Computed values

Calculations on the reaction CHF=CH(g) + e⁻ → CHFC(g) + H⁺(g) + 2e⁻ (parent molecule: 2-fluorovinyl radical) with ωB97M-V//ωB97X-D3(BJ) (remark: not checked against measurements) yield a thermochemical threshold at 0 K of 17.40 eV.
Calculations on CO adsorbate on Al3Ta(110), Al-terminated with rev-vdW-DF2 yield a nearest surface Ta distance from adsorbate C of 2.08 Å and a r(C–O) within the adsorbate of 1.18 Å.
With HSE06 on r²SCAN geometries, we obtain for a Ga atom (bonded to 5 O; 2.68 Å from the defect) at an O vacancy (charge 0; the missing O was bonded to 1 In and 2 Ga; nearest metals Ga at 2.0 Å, In at 2.0 Å, Ga at 2.7 Å, Ga at 3.2 Å and In at 3.5 Å) in amorphous In-Ga-O with In:Ga = 3:1 (remark: such values missed their lab check; a learned potential made the glass) a NQCC C_Q for Ga-71 of 35.2 MHz.
With r2SCAN, we obtain for AlAs (F-43m) (under uniaxial tension along [100], all other stress components relaxed) an energy relative to the unstrained structure at 1% tensile strain of 0.6 meV atom⁻¹, an energy relative to the unstrained structure at 2.5% tensile strain of 3.7 meV atom⁻¹, an energy relative to the unstrained structure at 5% tensile strain of 15.2 meV atom⁻¹, an energy relative to the unstrained structure at 7.5% tensile strain of 34.7 meV atom⁻¹, an energy relative to the unstrained structure at 10% tensile strain of 62.4 meV atom⁻¹ and an energy relative to the unstrained structure at 12.5% tensile strain of 98.5 meV atom⁻¹.
Calculations on gaseous CoCl2(NHMe2) with r²SCAN-D4//PBE0-D3(BJ) yield a ΔE(BS doublet − quartet) of 47.2 kJ/mol.
Calculations on an O atom (bonded to 3 In; to 4 In without the defect; 3.07 Å from the defect) at an O vacancy holding one H (charge -1; as H on metal; the missing O was bonded to 3 In; nearest metals In at 2.1 Å, In at 2.4 Å, In at 2.5 Å, In at 3.2 Å and In at 3.6 Å) in amorphous In2O3 with LAK on r²SCAN geometries (remark: such values missed their lab check; a learned potential made the glass; it may ionize in a larger cell; metals trap two of the electrons, and in HSE06 such forms are almost never as stable as charge +1; includes a lasting rearrangement of the glass) yield a nuclear quadrupole coupling constant C_Q of ¹⁷O of 5.08 MHz.
With r²SCAN+rVV10, we obtain for O adsorbed on Ge(100)-(2×1):H, one H per dimer atom (coverage of 0.78 × 10¹⁴ cm⁻²) (remark: at best metastable, as a reacted form is lower in r2SCAN+rVV10; a bond of the surface opens) a minimum O-Ge distance between adsorbate O and surface Ge of 1.79 Å.
Calculations on F occupying the oxygen site in amorphous 1:1:2 In-Ga-Zn oxide (at the oxygen site bound to gallium at 1.84 and 1.88 Å and to zinc at 1.97 Å before defect formation) with r2SCAN (remark: a learned potential made the glass; not checked against measurements; one site in one model; includes a lasting rearrangement of the glass) yield an O vacancy filling energy relative to ½F2 (q = 0 empty, q = +1 filled, EF at the CBM, negative if exothermic) of -4.95 eV and an O vacancy filling energy relative to ½F2 (q = +2 empty, q = +1 filled, EF at the CBM, negative if exothermic) of -4.04 eV.